Computed values

Compound; Space group; Functional; Phonon energy at which the cumulative resistivity at 77 K reaches 50% of its total [meV]
WMo3; Fm-3m; PBEsol with spin–orbit coupling; 22
BaSn₃; P6₃/mmc, #194; r2SCAN; 6.6
Sc3As2Se; Immm; r2SCAN; 23
Ag₂Al₅; R3̄m, #166; r2SCAN; 14
TbPdGa; Pnma, #62; r2SCAN; 8.9
AuIn₂; Fm3̄m, #225; r2SCAN; 7.4
ZrTi3N4; Cmmm; r2SCAN; 20
Ba₃Ir₄Sn₄; I4̄3m, #217; r2SCAN; 10
HfRuSb; F-43m; PBEsol with spin–orbit coupling; 11
PrAl2Si2; P-3m1; r2SCAN; 12
Sc₂Zr₂N₃; C2/m, #12; r2SCAN; 21
CaMg₂Au; Cmcm, #63; r2SCAN; 8.6
Hf₃Cu₄Ge₂; P6̄2m, #189; r2SCAN; 13
Y3Ni2Ge3; Cmcm; r2SCAN; 14
Y₂AgAu₃Al₄; P4̄m2, #115; r2SCAN; 10
Hf3N; P6322; PBEsol with spin–orbit coupling; 12
Sc2RuSi2; C2/m; r2SCAN; 18
Pr₃NiGa₁₀; Pmmm, #47; r2SCAN; 9.8
ZrGeTe; P4/nmm, #129; r2SCAN; 18
LaNi₂Al₃; Cmcm, #63; r2SCAN; 12
YCoAl₂; Cmcm, #63; r2SCAN; 16
BaAuAl2; Cmcm; PBEsol with spin–orbit coupling; 10
η-AuSn₄; Ccce, #68; r2SCAN; 5.9
delta-Ni₅Ga₃; -; r2SCAN; 16
Y₃GaSi₃; Imm2, #44; r2SCAN; 16
LuAlSi; Cmcm; r2SCAN; 13
CaMg₂Au₄; I4/mmm, #139; r2SCAN; 6.9
NdCoAl₄; Pmma, #51; r2SCAN; 13
Ta₅Al₃C; P6₃/mcm, #193; PBEsol with spin–orbit coupling; 13
MgCu2-type HfMo₂; -; r2SCAN; 17
SrYRh₄; F4̄3m, #216; r2SCAN; 14
CaIr₂Si₂; I4/mmm, #139; PBEsol with spin–orbit coupling; 16